Simulation summary

Ti<sub>3</sub>Ru<sub>2</sub>PdSb<sub>3</sub> (Imm2, No. 44) by r2SCAN meta-GGA -> modulus of elasticity in shear 41 GPa, Young's modulus of elasticity 113 GPa
PdSBr (C2/m, No. 12) by HSE06 hybrid DFT -> calculated E<sub>g</sub>^dir 1.97 eV
LaScCu₄Si₄ (P4/mmm, #123), NSP calculation by r2SCAN meta-GGA -> calculated band gap 0.00 eV
Nb<sub>7</sub>Rh (Pm-3, No. 200) by DFT (PBE) -> mass per unit volume 8.76 g/cm3, decomposition energy ΔE<sub>d</sub> (compound minus competing phases) 55 meV per atom, cohesive energy 6.93 eV per atom, density of states at the Fermi level 1.18 per eV per atom